1. VWO5 (space group I4mm), on the lattice of HfWO5: revPBE net moment 0.1 μB/atom
2. SrTi2Si2 (space group P-3m1): PBE net moment 0.4 μB/atom